formula; space group; system; theory; substitution energy [eV]
ZrSi₂; C2/c; Pb substitutional on Si (Pb_{Si}) (next to 4 Si and 4 Zr), 1 in 20; PBEsol; 1.6
Al₂ZnAu₄La; R3̄m; Cu substitutional on Zn (Cu_{Zn}), 1 in 4; PBEsol; 0.2